{"compound": "Ba4GeP", "space_group": "I41/amd, No. 141", "method": "r2SCAN", "N(EF) [per eV per atom]": 0.24}
{"compound": "AgGa4", "space_group": "Imma, No. 74", "method": "r2SCAN", "nearest-neighbour Ga–Ga distance [Å]": 2.71, "closest Ag–Ga contact distance [Å]": 2.75}
{"compound": "SrVO(PO4)", "space_group": "C2/c, No. 15", "method": "r2SCAN+U", "energy above the convex hull [meV/atom]": 31, "ρ_calc [g cm⁻³]": 4.25}
{"compound": "inverse perovskite Sc3AlN", "method": "r2SCAN", "average net Bader charge per Sc atom [e]": 1.45, "average net Bader charge per Al atom [e]": -2.28, "average net Bader charge per N atom [e]": -2.07}